DFT results

compound & symmetry & case & functional & remark & substitutional energy [eV] \\
\hline
Al4Zr2C5 & C2/m & Cu substituting for Al (site 2 of 2), 1 in 12 & DFT-LDA & doubtful: it includes the strain energy of another functional's geometry & 2.97 \\
Ni2AuSn4 & R-3m & Zn_Ni, 1-in-8 replacement & WC & doubtful: it includes the strain energy of another functional's geometry & 0.84 \\
Sc2NbSi2 & P4/mbm & W_Nb, 1-in-6 replacement & hybrid DFT (HSE06) & doubtful: it includes the strain energy of another functional's geometry & 0.58 \\
Hf10VSnSb4 & C2 & P_Sb, 1-in-8 replacement & DFT (r2SCAN) & - & -0.69 \\
CuAlSSe & I2_12_12_1 & Ge_Al, 1-in-8 replacement & DFT-LDA & doubtful: it includes the strain energy of another functional's geometry & 2.57 \\
magnesium metasilicate post-perovskite & - & Lu_Mg, 1-in-6 replacement & r²SCAN-L & - & 2.20 \\
Ca2Pt3PdAl4 & P-4m2 & Ir substituting for Pt (4-fold site), 1 in 12 & DFT (r2SCAN) & - & 0.56 \\
CsCu3O2 & P-3m1 & Ni_Cu, 1-in-18 replacement & hybrid DFT (HSE06) & - & -0.28 \\
SrPt2B & P3_212 & Al_B, 1-in-9 replacement & r²SCAN+SOC & doubtful: it includes the strain energy of another functional's geometry & -0.54 \\
ordered In0.5Ga0.5S & I4/mcm & Si_Ga, 1-in-8 replacement & PET-OMat-S (machine-learned potential) & - & 0.30 \\
half-Heusler LiAlSi & - & Ge_Si, 1-in-16 replacement & DFT (r2SCAN) & - & -0.32 \\
TiNbWAl9 & Cm & Hf substituting for Nb, 1 in 5 & PET-OMat-S (machine-learned potential) & - & 0.26 \\
ordered Si0.5Ge0.25Sn0.25 & Fmm2 & B_Si, 1-in-16 replacement & DFT-LDA & doubtful & 0.81 \\
β-InSe & P63/mmc & C substituting for Se, 1 in 16 & MACE-MPA-0 (machine-learned potential) & doubtful: it includes the strain energy of another functional's geometry & 4.55 \\
YSc4In3N8 & C2/m & P_N (next to 2 In, 2 Sc and 2 Y), 1-in-16 replacement & DFT (r2SCAN) & - & 2.97 \\
Fr2MgS2 & Ibam & Te substituting for S, 1 in 12 & DFT (r2SCAN) & - & 0.74 \\
K2PbZrSe4 & P2/m & As substituting for Se (6-fold site), 1 in 16 & SOGGA & doubtful: it includes the strain energy of another functional's geometry & 1.76 \\
Ta4FeP & P4/mcc & Nb substituting for Ta, 1 in 16 & DFT (PBEsol) & - & 0.02 \\
MgNbGa2 & P4/mmm & Al_Mg, 1-in-8 replacement & SOGGA & doubtful: it includes the strain energy of another functional's geometry & -0.20 \\
Ag3SiF7 & Cm & Pb_Ag (3-fold site), 1-in-9 replacement & DFT (r2SCAN) & doubtful: it includes the strain energy of another functional's geometry & -1.31 \\
Ba2LaNbO6 & C2/m & Lu_Ba, 1-in-6 replacement & r²SCAN+D3(BJ)-ATM & - & 1.12 \\
CaAgZnSi2 & I-4m2 & Mg substituting for Ag, 1 in 5 & DFT-LDA & doubtful: it includes the strain energy of another functional's geometry & 0.31 \\
lutetium orthovanadate (LuVO4) & C2/c & Pt_Lu, 1-in-4 replacement & DFT (r2SCAN) & - & 11.46 \\
BaLaZn2Si2 & P-3m1 & Mg_Zn, 1-in-8 replacement & hybrid DFT (HSE06) & doubtful: it includes the strain energy of another functional's geometry & 0.58 \\
InGa3N2As2 & Pm & Sn_As (next to 3 Ga and 1 In), 1-in-8 replacement & DFT (PBEsol) & - & 1.59 \\
Zr3Ir4 & R-3 & Au_Ir (14-fold site), 1-in-16 replacement & MACE-MPA-0 (machine-learned potential) & - & -0.09 \\
Ni5Sn & R32 & Zn_Ni (next to 9 Ni and 3 Sn), 1-in-20 replacement & DFT (r2SCAN) & doubtful: it includes the strain energy of another functional's geometry & -0.15 \\
CaF2-type platinum dialuminide & - & Li_Pt, 1-in-16 replacement & DFT (r2SCAN) & doubtful & 3.62 \\
Sc2GaAl3N6 & P4mm & Co_Al (site 3 of 3), 1-in-12 replacement & OFR2 & doubtful: it includes the strain energy of another functional's geometry & 2.92 \\
InGa2AlSb4 & P-42m & Sn substituting for Ga, 1 in 8 & hybrid DFT (HSE06) & doubtful: it includes the strain energy of another functional's geometry & 1.25 \\
Mg8LaZn4 & C2/m & Al_Mg (12-fold site), 1-in-16 replacement & DFT (r2SCAN) & - & -0.15 \\
Ca2MgPd3Sb4 & P-4m2 & Y_Ca, 1-in-8 replacement & hybrid DFT (HSE06) & - & -0.36 \\